{"compound": "3C-SiC", "system": "zirconium-on-carbon substitution", "method": "HSE06", "nearest-neighbour Zr–C distance, charge state +1 [Å]": 2.33, "off-centre displacement of the Zr atom at charge +1 [Å]": 0.98, "nearest-neighbour Zr–Si distance, charge state 0 [Å]": 2.34, "off-centre displacement of the Zr atom at charge 0 [Å]": 1.01}